DFT results

formula, space group, functional, remark, result
Al6As2N3P, Cm, GGA-PBEsol, -, ΔE_f -0.71 eV atom⁻¹
BiInS2, P3m1, PET-OMAD-S (machine-learned potential), without LO-TO splitting, highest optical phonon frequency at Γ 308 1/cm